| crystal | case | functional | remark | ΔEr for forming the adsorbed products from the non-interacting reactants [eV] | ΔE, separated reactants → separated products [eV] |
|---|---|---|---|---|---|
| a-HfO2 (6.7 OH/nm²) | reaction O-[C6H12BO2]* + Hf(NMe2)4 → O-Hf(NMe2)3* + [C6H12BO2]NMe2 (Hf(NMe2)4 = tetrakis(dimethylamido)hafnium) at a full inhibitor layer of pinacolborane (bound by HBpin + H* → BC6H12O2* + H2; 3.3 per nm²), less one molecule per cell,, 1.19 nm² surface unit cell | HSE06-D3(BJ)//r²SCAN+rVV10 | not checked against measurements; one patch of a glass that a learned potential made | 0.19 | -0.16 |